DFT results

## Cs3TlCd2Ti2O8 (P-4)
PBEsol results
remark: doubtful: the cell and its end members may not have kept one structure
enthalpy of mixing ΔH_mix from the I-4 end members Cs2CdTiO4 and Tl2CdTiO4: 0.915 meV/atom

## CsTlCdTiO4 (I-4)
r²SCAN results
remark: doubtful: the cell and its end members may not have kept one structure
enthalpy of mixing ΔH_mix from the I-4 end members Cs2CdTiO4 and Tl2CdTiO4: -3.186 meV/atom